r2SCAN run on orthorhombic Pb2HfSnO6 in Pmm2, -1% equibiaxial strain in (010) finished: a = 4.075 Å, b lattice parameter = 5.834 Å, c = 5.810 Å, ρ = 9.709 g/cm^3, mean nearest-neighbour (NN) spacing = 2.103 Å, shortest Hf–neighbor distance in the first coordination shell = 2.015 Å
PBEsol run on trigonal AuPdSn2 in P-31m finished: a = 7.206 Å, c = 5.587 Å, ρ = 10.72 g/cm^3, mean nearest-neighbour (NN) spacing = 2.770 Å, shortest Au–neighbor distance in the first coordination shell = 2.768 Å, maximum first-shell Au–neighbour separation r_max = 2.794 Å
r2SCAN run on KNaNiF4 in Fmm2 finished: a = 5.572 Å, b lattice parameter = 5.576 Å, c = 12.40 Å, ρ = 3.392 g/cm^3, mean nearest-neighbour (NN) spacing = 2.106 Å, shortest K–neighbor distance in the first coordination shell = 2.443 Å
PBEsol run on SrAl2HfO6 in R32 finished: a = 5.252 Å, c = 12.73 Å, ρ = 6.818 g/cm^3, mean nearest-neighbour (NN) spacing = 1.953 Å
PBE run on Cd2MnZnS4 in Cm finished: a = 13.45 Å, b lattice parameter = 4.045 Å, c = 7.014 Å, ρ = 4.182 g/cm^3, mean nearest-neighbour (NN) spacing = 2.424 Å, lattice angle β of the conventional cell = 99.91 degrees
PBE run on monoclinic KNaH2S2 in Pm, -0.5% equibiaxial strain in (001) (remark: doubtful) finished: a = 4.205 Å
PBE run on trigonal HfTi2MoN4 in P3m1 finished: a = 2.973 Å, c = 10.73 Å, ρ = 8.614 g/cm^3, mean nearest-neighbour (NN) spacing = 2.151 Å, shortest N–neighbor distance in the first coordination shell = 2.114 Å, maximum first-shell N–neighbour separation r_max = 2.296 Å
PBEsol run on monoclinic Co2Ni2GeSi3 in Pm, -2% strain applied along the [001] axis finished: a = 5.199 Å, b lattice parameter = 3.219 Å, c = 5.672 Å, ρ = 6.861 g/cm^3, mean nearest-neighbour (NN) spacing = 2.265 Å, shortest Si–neighbor distance in the first coordination shell = 2.237 Å